Q: What does HSE06, with r²SCAN's spin-orbit correction give for CaSn2S2 (P-3m1) (wavelength: 980, thickness: 1500, diameter: 20, bias: 2, gap: HSE06, bands: hse06)?
A: The calculated band gap in the photodiode is 0.73 eV.

Q: What does HSE06, with r²SCAN's spin-orbit correction give for CdZn5Se3S3 (P1)?
A: The calculated band gap in the photodiode is 2.45 eV.

Q: What does HSE06, with r²SCAN's spin-orbit correction give for HfGe2N4 (R-3m) (wavelength: 450, thickness: 2000, diameter: 50, bias: 3, gap: HSE06, bands: semilocal)?
A: The calculated band gap in the photodiode is 2.62 eV.

Q: What does HSE06, with r²SCAN's spin-orbit correction give for Ba2InO3F (P4/nmm)?
A: The calculated band gap in the photodiode is 3.62 eV.

Task: estimate the HSE06, without spin-orbit coupling result for CuBS2 (Cc).
Answer: calculated band gap in the photodiode 1.26 eV

Task: estimate the HSE06, with r²SCAN's spin-orbit correction result for RbNbS2 (P-6m2) (wavelength: 850, thickness: 1500, diameter: 20, bias: 2, gap: HSE06, bands: hse06).
Answer: calculated band gap in the photodiode 0.99 eV

Q: What does HSE06, with r²SCAN's spin-orbit correction give for ordered InAs0.5P0.5 (P-4m2) (wavelength: 850, thickness: 1500, diameter: 30, bias: 3, gap: HSE06, bands: hse06)?
A: The calculated band gap in the photodiode is 0.82 eV.

Task: estimate the HSE06, with r²SCAN's spin-orbit correction result for Ba7SrBi4Al4O24 (P-43m) (wavelength: 580, thickness: 500, diameter: 5, bias: 0, gap: HSE06, bands: semilocal).
Answer: calculated band gap in the photodiode 1.31 eV

Q: What does HSE06, with r²SCAN's spin-orbit correction give for In2Al3BiSb4 (R3m) (wavelength: 940, thickness: 800, diameter: 10, bias: 2.8, gap: HSE06, bands: hse06)?
A: The calculated band gap in the photodiode is 0.73 eV.

Q: What does HSE06, with r²SCAN's spin-orbit correction and a shift set by hand give for germanium monosulfide (GeS) (R-3m) (wavelength: 670, thickness: 2500, diameter: 30, bias: 5, gap: HSE06, bands: semilocal, shift: 0.5) (remark: with an input set by hand)?
A: The calculated band gap in the photodiode is 0.91 eV.

Q: What does HSE06, with r²SCAN's spin-orbit correction give for Te3Se (C2)?
A: The calculated band gap in the photodiode is 0.66 eV.

Task: estimate the HSE06, with r²SCAN's spin-orbit correction and a shift set by hand result for ordered CdGeAs0.5P1.5 (C2) (wavelength: 670, thickness: 2000, diameter: 20, bias: 3, gap: HSE06, bands: semilocal, shift: 0.24) (remark: with an input set by hand).
Answer: calculated band gap in the photodiode 1.58 eV